First-principles data

- Ba2 O6 Ta1 Ti1 (space group P4/mmm, no. 123), (001)-plane biaxial strain: -1%: GGA-PBEsol lattice constant a 3.993 Å, cell parameter along the c axis 8.127 Å, density ρ 7.684 g/cc, average nearest-neighbour interatomic distance 2.155 Å, smallest first-neighbour distance of oxygen 1.996 Å, distance from oxygen to the furthest atom in its first coordination sphere 2.051 Å
- Ge1 Ni2 Si1 (space group Pmm2, no. 25): GGA-PBEsol lattice constant a 3.161 Å, lattice parameter b 3.212 Å, cell parameter along the c axis 4.754 Å, density ρ 7.501 g/cc, average nearest-neighbour interatomic distance 2.343 Å, smallest first-neighbour distance of nickel 2.312 Å